DFT results

Crystal; Symmetry; Case; Method; Remark; Result
NiAl; Pm-3m; kink in the step along [1-11] on the (110) surface, unreconstructed, from the vicinal (6 5 -2) surface with kinks 8.3 Å apart and terraces 7.7 Å wide, the sort of kink that has 0.5 fewer Al atoms than the crystal and its terraces would have, for the Al atom with 11 neighbours within 2.98 Å; DFT-PBEsol; -; "outward displacement from the bulk position normal to the vicinal surface 0.15 Å; mean bond-length relaxation (d − d_bulk)/d_bulk 1.2 %"
Ge-site-doped SiGe (F-43m) with 7.3×10²⁰ Se atoms per cm³ (3.12% of that sublattice); -; chemically ordered alloy, periodic neutral impurities, r2SCAN lattice of the undoped host, spin-orbit coupling neglected; HSE06 on r²SCAN geometries; "not checked against measurements; its carriers are neither clearly free nor bound"; "VBM shift upon doping, with host-core alignment -0.093 eV; retained spectral weight at the valence band maximum (VBM) 97 %; projection of the VBM state onto Se 1.7 %"